We ran BEEF-vdW on Al₄MgSr (Cmmm) and found that its D(E) averaged from about 0.4 eV below to about 0.4 eV above E_F is 0.474 states/eV per atom.
When AgAl3As2Se2 (P-4m2) is calculated with PBEsol (remark: doubtful), the static k value is 10.
When AlB4As5 (R3m) is calculated with LDA, the volume is 15 Å³/atom.
When CaCr₄MnSe₈ (F4̄3m) (-1% uniaxial strain along [111]) is calculated with r²SCAN+rVV10, the magnetic moment per atom is 1.2 μB per atom.
When ordered Mg₀.₇₅Hg₀.₂₅O (Pmmm) is calculated with PBEsol, the bulk modulus B_0 is 148 GPa.
We ran PBEsol on Mg₃S₄Se₂Sn₃ (P3m1) and found that its formation energy is -0.9 eV/atom.
We ran vdW-DF-C09 on CuTi₂Zr (P4/mmm) and found that its formation energy is 0.0 eV/atom.
When Al₃O₇P (R3m) is calculated with r²SCAN, the lattice constant a is 7.700 Å, the lattice parameter c is 6.509 Å, the ρ is 3.337 g/cm3, the average distance from each atom to its closest neighbor is 1.674 Å and the Al–neighbour distance averaged over the 5 closest atoms is 1.860 Å.
When CdNi₄Sc (F4̄3m) is calculated with r²SCAN+rVV10, the volume is 13 Å³/atom.
When Ti4GeSiC2 (P-6m2) is calculated with PBEsol, the bulk modulus B_0 is 173 GPa.
When tungsten monohydride (WH) (P6₃/mmc) (-4.5% biaxial strain in the (0001) plane) is calculated with LDA, the frequency of the lowest Γ-point optical mode (negative values denote imaginary frequencies) is 151.5 cm-1.
We ran LDA on BaGeAs2O8 (C2/m) (-0.5% biaxial strain in the (001) plane) and found that its computed electronic band gap is 3.2 eV.
When PtZnZr (P6̄2m) is calculated with r²SCAN, the D(E) averaged from about 0.4 eV below to about 0.4 eV above E_F is 0.601 states/eV per atom.
When AuBaGe (P6₃/mmc) is calculated with PBEsol, the phonon contribution to the basal-plane electrical resistivity at 300 K is 42.90 μΩ·cm, the ρ_c (phonon-limited, 300 K) is 294.0 μΩ·cm, the dimensionless electron–phonon coupling λ_el-ph is 0.813 and the electron MFP at 300 K is 2.630 nm.
When MoRuCu (I4mm) is calculated with PBEsol, the volume is 13 Å³/atom.
When Au₂CdSeSiTe₃ (Cm) is calculated with HSE06, the CBM effective mass is 0.06 m_e.
We ran WC on VMnIrNi (Pmmm) (+2% uniaxial strain along [100]) (remark: doubtful) and found that its computed electronic band gap is 0.0 eV.
When Sc3SiTe2 (Immm) is calculated with N12, the formation energy is -1.0 eV/atom.
When Br₂Cl₂CsOV (C2) is calculated with mBEEF, the volume is 32 Å³/atom.
When Ba₂Rh₂Zn (R3̄m) (-0.8% biaxial strain in the (0001) plane) is calculated with r²SCAN, the lattice constant a is 4.476 Å, the lattice parameter c is 28.27 Å, the ρ is 5.544 g/cm3, the average distance from each atom to its closest neighbor is 2.655 Å, the minimum first-shell coordination distance d_min of Rh is 2.591 Å and the longest Rh bond length in the first coordination shell is 2.752 Å.
We ran PBEsol on Ba₄PoTe₃ (Pm3̄m) and found that its volume is 42 Å³/atom.
When half-Heusler BiRhZr (-2% biaxial strain in the (001) plane) is calculated with r²SCAN, the frequency of the lowest Γ-point optical mode (negative values denote imaginary frequencies) is 152.6 cm-1, the average high-frequency dielectric constant is 17.07 and the mean long-wavelength refractive index is 4.132.
We ran vdW-DF-cx on CaInMg (P4/nmm) (at 3 GPa) and found that its D(E) averaged from about 0.2 eV below to about 0.2 eV above E_F is 0.425 states/eV per atom.
When Y2ZrP3 (I4/mmm) is calculated with PBEsol, the volume is 20 Å³/atom.